## Si(111), with one Cl on each top Si atom, etch step (*Si)2SiCl2 + HCl(g) → (*Si)SiCl3 + *SiH (HCl breaking the Si-Si back bond; once the site has reacted with 1 HCl), 1.15 nm² cell
transition-state theory on rev-vdW-DF2//r2SCAN+rVV10 results
remark: r2SCAN+rVV10 missed its lab check on barriers; includes the strain of a crowded layer
log10(rate/s⁻¹) per free site, from the gas at 1 Torr and 25 °C: -36.7
log10(rate/s⁻¹) per free site, from the gas at 1 Torr and 250 °C: -19.7
log10(rate/s⁻¹) per free site, from the gas at 1 Torr and 600 °C: -10.5
log10 k_ads→TS (s⁻¹) at 25 °C, adsorbed state as reactant: -30.3

## amorphous SiO2 with 4.1 OH per nm², reaction O-SiH(NMe2)2* + H2O → O-SiH(NMe2)(OH)* + HNMe2 (co-reactant's ligand exchange; following O-H* + SiH(NMe2)3 → O-SiH(NMe2)2* + HNMe2; the grafted Si is bonded to one O of the surface), 1.45 nm² cell
transition-state theory on HSE06-D3(BJ)//r2SCAN+rVV10 results
remark: r2SCAN+rVV10 missed its lab check on barriers; a higher saddle may lie on the way; one patch of a glass that a learned potential made
log10(rate/s⁻¹) per free site from the gas at 1 Torr, 100 °C: 1.9
log10(rate/s⁻¹) per free site from the gas at 1 Torr, 200 °C: 2.1
log10(rate/s⁻¹) per free site from the gas at 1 Torr, 300 °C: 2.3
log10(rate/s⁻¹) per free site from the gas at 1 Torr, 400 °C: 2.5
log10 k_ads→TS (k in s⁻¹) at 100 °C: 6.3
log10 k_ads→TS (k in s⁻¹) at 200 °C: 7.8